DFT results

When marcasite-type OsSb2(110) grown on cubic GaN(110) is calculated with r²SCAN+rVV10, the work of separation is 1.72 J/m², the shortest distance across is 2.12 Å and the interface dipole is -0.375 eV.